Calculated properties

Compound & Case & Method & Remark & Result \\
\hline
hydroxylated m-HfO2(-111) with terminal and bridging OH coverages of 2.3 and 2.3 nm⁻² & surface Hf atom (bonded to 6 O, and to I of the adsorbate; 1.9 Å below the adsorbate-free surface's top heavy atom; one of 2 alike) beside the adsorbed product of the step O-H* + HfI4 → O-HfI3* + HI, surface coverage 0.76 nm⁻² & r²SCAN+rVV10 & the product may have lower forms & shortest Hf-O bond distance 2.01 Å; length of the longest hafnium–oxygen bond 2.30 Å; bond length between surface Hf and adsorbate I 3.29 Å \\
silanol-terminated SiO2 (α-cristobalite, (101) face) with 4.9 single ≡Si–OH sites per nm² & Hf atom (in Cl2HHfO2; bonded to 2 O and 2 Cl, and to 2 O of the surface) of the adsorbed product of the step O-HfCl3* + H2O2 → O-HfCl2(OOH)* + HCl (earlier: HfCl4 binds at O-H and loses Cl as HCl), surface coverage 0.61 nm⁻² & r²SCAN+rVV10 & the product may have lower forms & shortest Hf-O bond distance 2.04 Å; length of the longest hafnium–oxygen bond 2.26 Å; shortest Hf-Cl bond distance 2.35 Å; length of the longest hafnium–chlorine bond 2.41 Å; length of the shortest bond from hafnium to surface oxygen 1.93 Å; longest adsorbate–surface Hf–O bond 2.32 Å \\